DFT results

product complex of the gas-phase reaction MoOF4 + Si(OH)3(Si(OH)3) → MoO(Si(OH)3)F3 + SiF(OH)3, singlet; second reactant: a molecular model of an oxygen vacancy, which is an Si-Si bond; surface modeled: silica
functional: ωB97X-D3(BJ)
Si-F distance (bond that the reaction forms): 1.59 Å
Si-F Mayer bond order (bond that the reaction forms): 1.13

gaseous SiFCl3
functional: PBE0-D3(BJ)
Si-F distance (centre to ligand): 1.575 Å
Si-Cl distance (centre to ligand): 2.014 Å
intrinsic atomic orbital charge on the central Si: 1.40 e
Bader charge on the central Si: 3.07 e

transition state in the aqueous cleavage of the Si-F bond of Si(SiH3)3-F (a cluster model of silicon after a halogen's etch) by water (helped by NH4⁺), 3 further explicit waters, etchant at 1 mol/L, direct path with no adduct; at this point: Si-O forms, Si-F breaks and 4 H transfers
functional: B3LYP-D4/C-PCM
Si-F distance (bond to the leaving group): 2.147 Å
magnitude of the imaginary frequency: 99 cm-1
Si-O distance (forming bond): 1.811 Å
angle between the forming bond and the bond to the leaving group: 167 degrees

gaseous SiF2(SH)⁺, singlet, cation of: difluoro(sulfanyl)silicon
functional: ωB97X-D3(BJ)
Si-F distance (center to ligand): 1.537 Å
Si-S distance: 2.010 Å
F-Si-F angle: 116 degrees
smallest F-Si-S angle: 121 degrees
largest F-Si-S angle: 124 degrees